Calculated properties

ordered MoS₀.₅Se₁.₅ [No. 26]
functional: HISS
calculated direct gap Eg,dir: 1.841 eV

Y-Rh-Au compound Y₃Rh₂Au₃ [No. 189]
functional: DFT (PBEsol)
DOS near EF (about ±0.4 eV): 0.483 states/eV per atom